Computed values

(0001)-oriented wurtzite Al$_{0.67}$Sc$_{0.33}$N between shorted (110)-oriented molybdenum electrodes, 8 cation planes thick, ordered alloy with zigzag chains of the rarer cation, bcc Mo strained to fit the film, single domain, with Ti in place of the metal of the electrode's first plane at its top interface, polarized toward the top interface; PBEsol on r²SCAN+rVV10 geometries (remark: not checked against measurements; an interface reacted); top-interface electron barrier change from the unmodified interface -0.52 eV